| formula | symmetry | case | functional | result | experiment |
|---|---|---|---|---|---|
| Ba6BiAl(BO3)6 | R-3 | - | r2SCAN+rVV10 | mass per unit volume 5.36 g cm⁻³; decomposition energy ΔEd (compound minus competing phases) -15 meV per atom; cohesive energy (E_coh) 6.35 eV/atom | - |
| C₈Hf₄SbSc₆ | P2/m | - | r²SCAN | mass per unit volume 6.87 g cm⁻³; decomposition energy ΔEd (compound minus competing phases) 22 meV per atom; cohesive energy (E_coh) 6.81 eV/atom; density of states at the Fermi level 0.17 per eV per atom | - |
| Zr3Ta6C8 | P-31m | - | r²SCAN | mass per unit volume 11.52 g cm⁻³; decomposition energy ΔEd (compound minus competing phases) -15 meV per atom; cohesive energy (E_coh) 8.25 eV/atom; density of states at the Fermi level 0.18 per eV per atom | - |
| CaIr₂Si₂ | I4/mmm | - | r²SCAN | mass per unit volume 9.59 g cm⁻³; decomposition energy ΔEd (compound minus competing phases) -115 meV per atom; cohesive energy (E_coh) 6.15 eV/atom; density of states at the Fermi level 0.25 per eV per atom | - |
| Al₂In₂Pd₇Pt | Pm | - | r2SCAN+rVV10 | mass per unit volume 11.03 g cm⁻³; decomposition energy ΔEd (compound minus competing phases) 38 meV per atom; cohesive energy (E_coh) 4.85 eV/atom; density of states at the Fermi level 0.42 per eV per atom | - |
| W2Te3 | C2/m | - | rev-vdW-DF2 | mass per unit volume 9.98 g cm⁻³; decomposition energy ΔEd (compound minus competing phases) 92 meV per atom; density of states at the Fermi level 0.31 per eV per atom | - |
| In₂La₄N₃Na | R3̄m | - | r²SCAN | mass per unit volume 5.93 g cm⁻³; cohesive energy (E_coh) 4.61 eV/atom; density of states at the Fermi level 0.452 per eV per atom | - |
| BaCuLuS₃ | Cmcm | - | r²SCAN | mass per unit volume 5.83 g cm⁻³; decomposition energy ΔEd (compound minus competing phases) -60 meV per atom; cohesive energy (E_coh) 5.14 eV/atom | - |
| C₆Ti₅V₄ | C2/m | no spin | r²SCAN | mass per unit volume 5.16 g cm⁻³; cohesive energy (E_coh) 6.63 eV/atom; density of states at the Fermi level 0.357 per eV per atom | - |
| SSb | I4₁/a | - | r2SCAN+rVV10 | mass per unit volume 3.53 g cm⁻³; cohesive energy (E_coh) 3.14 eV/atom | - |
| AuC₁₈Si₁₇Ta₃₆ | P6̄m2 | - | r²SCAN | mass per unit volume 12.40 g cm⁻³ | - |
| Pb₂Se₃Tl₂ | R3̄m | - | r2SCAN+rVV10 | mass per unit volume 8.39 g cm⁻³; cohesive energy (E_coh) 3.28 eV/atom | - |
| Ge₃Ti₄W | I4/mcm | - | r²SCAN | mass per unit volume 7.84 g cm⁻³; decomposition energy ΔEd (compound minus competing phases) 27 meV per atom; cohesive energy (E_coh) 5.41 eV/atom; density of states at the Fermi level 0.46 per eV per atom | - |
| Li₁₁O₁₆Ti₅ | P1̄ | - | r²SCAN | mass per unit volume 3.39 g cm⁻³; decomposition energy ΔEd (compound minus competing phases) 34 meV per atom; cohesive energy (E_coh) 5.45 eV/atom | - |
| CrMo₇O₄₈Ta₁₆ | P1̄ | - | r2SCAN+U | mass per unit volume 8.16 g cm⁻³; decomposition energy ΔEd (compound minus competing phases) 143 meV per atom | - |
| Ca₂F₆Sr | P3̄m1 | - | r2SCAN+rVV10 | mass per unit volume 3.67 g cm⁻³; cohesive energy (E_coh) 5.57 eV/atom | - |
| CsRbTe | F4̄3m | - | r2SCAN+rVV10 | mass per unit volume 3.50 g cm⁻³; decomposition energy ΔEd (compound minus competing phases) 47 meV per atom; cohesive energy (E_coh) 2.57 eV/atom | - |
| Bi₁₂LaO₃₆Sc₁₁ | P1 | - | r²SCAN | mass per unit volume 7.38 g cm⁻³; cohesive energy (E_coh) 5.49 eV/atom | - |
| Cs₁₀Ir₉LaO₃₀ | R3̄m | - | r²SCAN | mass per unit volume 6.86 g cm⁻³; decomposition energy ΔEd (compound minus competing phases) 1 meV per atom; cohesive energy (E_coh) 4.54 eV/atom | - |
| O₂Th | Fm3̄m | - | r²SCAN | mass per unit volume 9.98 g cm⁻³; cohesive energy (E_coh) 8.07 eV/atom | density = 9.86 g/cm³ (thorianite, cubic), cohesive energy = 8.022 eV per atom (heats of formation) |
| BiNaS₂ | Fd3̄m | - | r2SCAN+rVV10 | mass per unit volume 5.25 g cm⁻³; decomposition energy ΔEd (compound minus competing phases) -95 meV per atom; cohesive energy (E_coh) 3.35 eV/atom | - |
| KBa3Sn2TaO10 | P4/nmm | - | r²SCAN | mass per unit volume 6.80 g cm⁻³; decomposition energy ΔEd (compound minus competing phases) 4 meV per atom; cohesive energy (E_coh) 5.61 eV/atom | - |
| Be₂P₄SiSn | I4̄ | - | r2SCAN+rVV10 | mass per unit volume 3.31 g cm⁻³; decomposition energy ΔEd (compound minus competing phases) 15 meV per atom; cohesive energy (E_coh) 4.14 eV/atom | - |
| IrMnTe | F4̄3m | - | r²SCAN | mass per unit volume 10.66 g cm⁻³; decomposition energy ΔEd (compound minus competing phases) 188 meV per atom; cohesive energy (E_coh) 4.48 eV/atom; density of states at the Fermi level 0.46 per eV per atom | - |
| MgN₂Ta | P6₃/mmc | - | r²SCAN | mass per unit volume 9.37 g cm⁻³; decomposition energy ΔEd (compound minus competing phases) 68 meV per atom; cohesive energy (E_coh) 6.11 eV/atom; density of states at the Fermi level 0.22 per eV per atom | - |
| H₄Mg₂O₁₀Pt₃ | R3̄ | - | r²SCAN | mass per unit volume 4.98 g cm⁻³; decomposition energy ΔEd (compound minus competing phases) 78 meV per atom; cohesive energy (E_coh) 4.30 eV/atom | - |
| Cl₆In₈S₅Se | Cm | - | r2SCAN+rVV10 | mass per unit volume 4.20 g cm⁻³; decomposition energy ΔEd (compound minus competing phases) 22 meV per atom; cohesive energy (E_coh) 3.34 eV/atom | - |
| KH₄B₅C₂O₈ | Pma2 | - | r²SCAN | mass per unit volume 1.74 g cm⁻³; decomposition energy ΔEd (compound minus competing phases) 68 meV per atom; cohesive energy (E_coh) 5.76 eV/atom | - |
| As₁₂H₁₄Mn₁₃O₃₈ | P1̄ | - | r2SCAN+U+rVV10 | mass per unit volume 3.35 g cm⁻³; decomposition energy ΔEd (compound minus competing phases) 7 meV per atom | - |
| B₆Mn₇Si₂ | Cmmm | - | r²SCAN | mass per unit volume 6.29 g cm⁻³; decomposition energy ΔEd (compound minus competing phases) 31 meV per atom; cohesive energy (E_coh) 5.00 eV/atom; density of states at the Fermi level 0.24 per eV per atom | - |
| Ag₈Al₈Sn₂Te₃₁Zn₁₅ | P1 | - | HSEsol | mass per unit volume 5.53 g cm⁻³; decomposition energy ΔEd (compound minus competing phases) 56 meV per atom | - |
| GaHf₄N₂Tl₂ | P6̄m2 | - | r²SCAN | mass per unit volume 12.89 g cm⁻³; cohesive energy (E_coh) 5.61 eV/atom; density of states at the Fermi level 0.28 per eV per atom | - |